First-principles data

At the HSE level, CsCuThSe3 [Cmcm, #63] shows a computed band gap of 2.54 eV.
In the lab, GaSe (phase not stated) shows an electron mass of 1.6 m_e (along c). At the r2SCAN+D4 level, epsilon-GaSe shows a mean electron mass of 0.22 electron masses.
At the r2SCAN+rVV10 level, CsVI3 [Pm-3m, #221] shows an energy of formation of -1.17 eV per atom.
At the r²SCAN level, CaSc2TlC [P4/mmm, #123] shows a volume of 20.8 Å³ per atom.
At the r2SCAN+rVV10 level, Hg2BO3 [C2, #5] shows a volume of 15.5 Å³ per atom.
At the r2SCAN+rVV10 level, Cs2AuBi [Cmcm, #63] shows a volume of 42.4 Å³ per atom.
According to r2SCAN+rVV10 with independent particles and r2SCAN+rVV10's gap, where absorption reaches 1 per μm, ZnIn2Te4 [I-42m, #121] has a photon energy at which absorption reaches 1 per μm of 1.23 eV.
According to r2SCAN+rVV10, Ti2In5 [P4/mbm] has a largest atomic moment of 0.77 μB, a magnetisation of 0.00 T, a size of the spin polarisation at Fermi level of 0.0 % and a lead of parallel spins over the best other order of -12 meV per magnetic atom.
According to a learned potential, at 300 K with vibrations, on a structure that the potential relaxed and DFT didn't, CuSc2S4 [Fd-3m, #227] has a volume at 300 K with vibrations by a learned potential of 20.00 Å³ per atom.
According to PBEsol, Reuss's bound at 300 K, LuCo2B2 [I4/mmm, #139] has a Reuss bulk modulus at 300 K by PBEsol of 140.6 GPa.
According to r²SCAN, Cd2ZnO3 [Cmc21, #36] has a computed band gap of 0.35 eV.
At the GGA-PBE level, CsSiI3 [R3m, #160] shows a density of 4.04 g/cm³, an energy above competing phases of 108 meV/atom and a cohesive energy of 2.56 eV/atom.
At the r²SCAN level, ScNi [Cmcm, #63] shows a spin polarisation of the current, negative for the minority spin of 0.0 %.
At the r2SCAN+rVV10 with independent particles and HSE06's gap level, Li2SeCl6 [P1, #1] (gap: HSE06, wavelength: 589, thickness: 500) shows an electronic permittivity by independent particles of 4.60.
According to r²SCAN, Na3Ti2O2(PO4)2F [Fmm2] has an energy of formation of -2.82 eV per atom.
At the HSE level, La2O2Te [I4/mmm] shows a computed band gap of 2.82 eV.
At the r2SCAN+rVV10 level, LiAgAs2Te4 [Cm, #8] shows a net moment of 0.00 μB per atom.
At the a thermal average over PBEsol's bands (fitted to HSE06's) level, CsCl-type KH [Pm-3m] (carriers: holes) shows a holes' conductivity mass on HSE06's bands of 0.519 mₑ.
At the r2SCAN+rVV10 level, Ba(BF4)F [P3, #143] shows a lowest optical vibration at Γ of 38 cm⁻¹ and a highest vibration at Γ, with the longitudinal shift of 1161 cm⁻¹.
According to r²SCAN, KLiO [Cmce, #64] has a volume of 15.9 Å³ per atom.
At the HSE06, of the electrons alone, at long wavelengths level, Li3BiF6 [Fm-3m, #225] shows a birefringence of 0.000 and a refractive index of 1.760.
According to HSE, NbSiSb [P4/nmm, #129] has a computed band gap of 0.00 eV.
According to GGA-PBEsol, Hf4CN2S2 [P-3m1, #164] (wavelength: 633, thickness: 10) has a least plasma energy over polarisations of 1.45 eV, a width of the clear window above the lowest plasmon of 0.00 eV, a reflectance at 633 nm of 44 %, a plasmonic quality −ε1/ε2 at 633 nm of 0.00, a lightness L* of 63 and a redness a* of 10.
At the r²SCAN level, NiPdAs [P-62m, #189] shows a share of sunlight that a flat surface absorbs of 44 %, a plasmonic quality −ε1/ε2 at 633 nm of 0.00, a reflectance at 633 nm of 53 %, a transmittance of daylight through a film 10 nm thick of 26 %, a contrast of the reflectance between polarisations at 633 nm of 6 points and a ratio of the second-greatest to the greatest of the three principal plasma energies of 0.96.